Compound & Space group & Theory & Hole eff. mass (directional harmonic avg.) [m₀] \\
\hline
Lu$_{4}$S$_{4}$TeSe & C2/m & r2SCAN meta-GGA & 0.681 \\